Crystal & Space group & Case & Functional & Remark & ¹¹B quadrupolar coupling constant CQ [MHz] & N↑ − N↓ in the atom's Voronoi cell [electrons] \\
\hline
h-boron nitride & No. 194 & nearest-neighbor V(N)–C(B) pair, at the measured lattice, charge -1, spin 1/2, about C1 symmetry, nucleus: B with 3 N at 1.42 to 1.47 Å, 2.42 Å from the atom with the most spin & r2SCAN on HSE06 geometries & this charge is never the stable one & 3.70 & 0.029 \\